We ran phonons alone in PBEsol, with the spins held in order, at 300 K on Co3Cu (Pm-3m) and found that its phonon-limited resistivity at 300 K is 3.24 μΩ cm and its phonon-limited mean free path of electrons at 300 K is 41.1 nm.